Simulation summary

We ran r2SCAN+rVV10 on rhodium(111) on a calcium molybdate (112) substrate (remark: this method failed a lab check: a work of adhesion's change between two substrates) and found that its reversible work per unit area to separate the interface into two free surfaces is 0.92 J/m^2, its adhesion work (no more than twice the surface energy of the metal) is 0.92 J/m^2 and its contact angle (CA) is 131 °.